Calculated properties

1. Li2NbO3 [P-1]: r2SCAN meta-GGA Nb-4d N(E_F) per eV per Nb atom 0.11, O-2p N(E_F) per eV per O atom 0.012
2. Bi1 F6 Na2 [P42/mnm]: r2SCAN meta-GGA spacing between the uppermost valence band and the next one of like spin 0.00 eV
3. RhAuBi4 [C2/c], 197Au Mössbauer spectrum: r²SCAN+rVV10 quadrupole splitting (QS) at the Au site -1.92 mm/s, principal component of the electric field gradient at the gold site -16.2 ×10²¹ V/m², EFG asymmetry parameter η at the Au site 0.88
4. film of orthorhombic VB(010) on bcc Cr(100): r²SCAN+rVV10 work of separation 6.20 J m⁻², work function difference (VB minus Cr) -0.11 eV
5. ScNiPt4Ga2 [P4/mmm]: r2SCAN meta-GGA principal component of the electric field gradient at the platinum site 11.5 ×10²¹ V/m², EFG asymmetry parameter η at the Pt site 0.20
6. Nb2 O8 Zn1 Zr1 [P2], V_{O}, Wyck. 2e, frac. coords [0.28, 0.8, 0.81]: r²SCAN with HSE06 band edges (remark: further charges may be stable) ZPL for capture of a valence-band hole (initial charge state 0) 3.69 eV, reorganization energy for hole capture by the q = 0 defect 1.52 eV, average phonon energy for hole capture in charge state 0 37 meV, S (Huang–Rhys, lower bound) for h⁺ capture at q = 0 41.1, classical barrier for nonradiative hole capture in charge state 0 0.77 eV, emission peak energy for radiative hole capture in charge state 0 2.17 eV
7. Ca2 Cd1 Ir1 N1 [P4/mmm]: r2SCAN meta-GGA principal component of the electric field gradient at the iridium site -40.9 ×10²¹ V/m², EFG asymmetry parameter η at the Ir site 0.00
8. Cr1 P2 W1 [Pmc21]: r²SCAN with spin–orbit coupling μ_orb of Cr (spins ∥ a) 0.044 μ_B, orbital magnetic moment of chromium with spins along the b axis 0.019 μ_B
9. CeMgPd5P2 [P4/mmm]: r2SCAN meta-GGA principal component of the electric field gradient at the magnesium site 0.10 ×10²¹ V/m², EFG asymmetry parameter η at the Mg site 0.00, magnitude of the Mg quadrupole coupling constant 0.485 MHz, highest zero-field quadrupole resonance frequency of the Mg nuclei 0.145 MHz, principal component of the electric field gradient at the phosphorus site 7.39 ×10²¹ V/m², EFG asymmetry parameter η at the P site 0.00
10. Pd1 Pt1 Rh1 Sc1 [Pmmm]: r2SCAN meta-GGA principal component of the electric field gradient at the platinum site -11.7 ×10²¹ V/m², EFG asymmetry parameter η at the Pt site 0.08
11. tetragonal rutile SnO2, Si_{Sn}, in the growth regime where the defect forms most readily: r²SCAN with HSE06 band edges defect formation energy at the valence band maximum (q = +1) 1.12 eV
12. Au1 Ga2 Rh2 [P4/mbm]: r2SCAN meta-GGA principal component of the electric field gradient at the gold site 0.61 ×10²¹ V/m², EFG asymmetry parameter η at the Au site 0.00, magnitude of the Au quadrupole coupling constant 8.00 MHz, highest zero-field quadrupole resonance frequency of the Au nuclei 4.00 MHz
13. perovskite SrTaO2N [I4/mcm], electrons: HSE06 with spin–orbit coupling thermopower at room temperature for a doping level of 1e+18 cm⁻³ -510 μV/K, thermopower at room temperature for a doping level of 1e+19 cm⁻³ -319 μV/K, thermopower at room temperature for a doping level of 1e+20 cm⁻³ -161 μV/K, thermopower at room temperature for a doping level of 1e+21 cm⁻³ -47 μV/K
14. HgCdCl4 [C2/m]: r²SCAN+rVV10 principal component of the electric field gradient at the mercury site 4.39 ×10²¹ V/m², EFG asymmetry parameter η at the Hg site 0.16, magnitude of the Hg quadrupole coupling constant 41.0 MHz, highest zero-field quadrupole resonance frequency of the Hg nuclei 20.6 MHz
15. Ag2 Ba1 Cu1 O8 V2 [P-1], v_{Ba}⁰, Ba-rich conditions: r2SCAN meta-GGA formation energy 9.1 eV
16. K2 Np2 Pu1 Se6 [C2/m]: HSE06 hybrid DFT calculated bandgap 1.1 eV